Simulation summary

rev-vdW-DF2 gives an ordered monolayer of the carboxylic acid C13H26O2 (R-COOH → RCOO* + ½ H2, R = dodecyl) on bare Co(0001) (4.76 molecules per nm², 1 per cell) (remark: not checked against measurements) a per-molecule reaction energy ΔE_r (from the uncoated surface and gaseous reactant, ΔE_r < 0 favorable) of -1.98 eV, a ΔE_rxn per unit area (vs uncoated surface + gas, negative if exothermic) of -9.4 eV/nm² and a work function of the surface without the monolayer of 5.23 eV.
ωB97M-V//PBE0-D3(BJ) predicts that the gas-phase reaction Sr(acnac)2 → Sr(acnac) + acnac (acnac: 4-methylamino-3-penten-2-onato) (remark: not checked against measurements) has a BDE at 298 K of 444.0 kJ mol⁻¹, a reaction Gibbs free energy at 298 K and 1 bar of 385 kJ mol⁻¹, a reaction Gibbs free energy at 500 K and 1 bar of 343 kJ mol⁻¹ and a reaction Gibbs free energy at 700 K and 1 bar of 301 kJ mol⁻¹.